DFT results

Formula; Symmetry; Case; Functional; Remark; Formation energy (E_F = E_g/2) [eV]
pyrite-type MgO2; -; H_i, at the chemical potentials of the host's decomposition phases; r2SCAN with HSE06 band edges; further charges may be stable; 0.00
foordite SnNb2O6; -; H_i, defect formation energy minimized over growth conditions; r2SCAN with HSE06 band edges; -; 0.77
orthorhombic SrSnO3; Pnma; Sr vacancy, in the growth that favours it most; r2SCAN with HSE06 band edges; -; 3.06
NaP; P2_12_12_1; C_P, 4a site (0.11, 0.56, 0.53), most favorable growth conditions for the defect; r2SCAN with HSE06 band edges; -; 2.62